First-principles data

Crystal	Space group	Method	DOS within ~0.2 eV of E_F [states/eV per atom]
PtNb2S6	C2/m	r2SCAN+rVV10	0.136